When MnV3Hf2 [#166] is calculated with GGA-PBEsol, the bulk modulus B_0 is 177 GPa.

When Zn2STe [#156] is calculated with GGA-PBEsol, the cell volume per atom is 23.4 Å^3/atom.

When AlGaSrS4 [#125] is calculated with r²SCAN, the density is 3.115 g/cm^3, the average distance from each atom to its closest neighbor is 2.390 Å, the lattice constant a is 7.485 Å, the c lattice constant is 5.947 Å and the avg. NN distance at the Sr site (8 neighbors) is 3.158 Å.

We ran HSE on WK2O2F4 [#12] and found that its cell volume per atom is 15.9 Å^3/atom.